DFT results

ordered Hf<sub>0.75</sub>Zr<sub>0.25</sub>Se<sub>2</sub> (space group C2/m), chemically ordered, P-3m1
functional: r2SCAN+D3(BJ)
total-energy difference E − E(ordered C2/m): 0.117 meV atom⁻¹

ordered Mg<sub>0.5</sub>Zn<sub>0.5</sub>O (space group C2/c)
functional: rigid-ion Morse (force field)
total-energy difference E − E(ordered C2/m): -0.001 meV atom⁻¹

Sr<sub>2</sub>HfZrO<sub>6</sub> (space group Pmna)
functional: GGA-PBE
total-energy difference E − E(ordered C2/m): 0.499 meV atom⁻¹

Ti<sub>2</sub>CN (space group Cm)
functional: SCAN
remark: doubtful: it includes the strain energy of another functional's geometry
total-energy difference E − E(ordered C2/m): 4.118 meV atom⁻¹

Pb2STe (space group C2/m), R-3m order
functional: revPBE
remark: doubtful: it includes the strain energy of another functional's geometry
total-energy difference E − E(ordered C2/m): -15.89 meV atom⁻¹

ScGa<sub>2</sub>Al<sub>2</sub>N<sub>5</sub> (space group P-1)
functional: GGA-PBEsol
remark: doubtful: it includes the strain energy of another functional's geometry
total-energy difference E − E(ordered C2/m): -2.442 meV atom⁻¹

ordered Cd<sub>0.75</sub>Zn<sub>0.25</sub>O (space group P-1), chemically ordered, Cm
functional: r²SCAN
remark: doubtful: it includes the strain energy of another functional's geometry
total-energy difference E − E(ordered C2/m): 0.001 meV atom⁻¹

MoSeTe (space group Imm2), ordered Imm2 structure with 55% unlike-atom pairs
functional: BLYP
remark: doubtful: it includes the strain energy of another functional's geometry
total-energy difference E − E(ordered C2/m): -0.235 meV atom⁻¹

K2ClBr (space group P4/mmm)
functional: r²SCAN
total-energy difference E − E(ordered C2/m): 4.917 meV atom⁻¹

ordered Sc<sub>0.5</sub>In<sub>0.5</sub>N (space group R-3m)
functional: SevenNet-0 (machine-learned potential)
total-energy difference E − E(ordered C2/m): 3.922 meV atom⁻¹

Hf2CN (space group Cm)
functional: optB88-vdW
remark: doubtful: it includes the strain energy of another functional's geometry
total-energy difference E − E(ordered C2/m): -2.871 meV atom⁻¹

YSc2In2N5 (space group Cm)
functional: PBE0+D3(BJ)-ATM
remark: doubtful: it includes the strain energy of another functional's geometry
total-energy difference E − E(ordered C2/m): 7.050 meV atom⁻¹